Simulation summary

We ran r²SCAN + SOC on P3N3Br3F3 (Cmc21) and found that its SOC-induced valence-band spin splitting is 50 meV, its spin-splitting coefficient αVB is 0.18 eV Å and its spin splitting ΔCB is 0.00 meV. We ran r²SCAN + SOC on C6H12CaO12Zn (C2/c, monoclinic) and found that its SOC-induced valence-band spin splitting is 0.00 meV, its spin-splitting coefficient αVB is 0.00 eV Å, its spin splitting ΔCB is 0.00 meV and its spin-splitting coefficient αCB is 0.00 eV Å. When K3MgH5 (I4/mcm) is calculated with r²SCAN + SOC, the SOC-induced valence-band spin splitting is 0.00 meV, the spin-splitting coefficient αVB is 0.00 eV Å, the spin splitting ΔCB is 0.00 meV and the spin-splitting coefficient αCB is 0.00 eV Å. When Ca2FeH6 (Fm-3m, cubic) is calculated with r²SCAN + SOC, the SOC-induced valence-band spin splitting is 0.00 meV, the spin-splitting coefficient αVB is 0.00 eV Å, the spin splitting ΔCB is 0.00 meV and the spin-splitting coefficient αCB is 0.00 eV Å.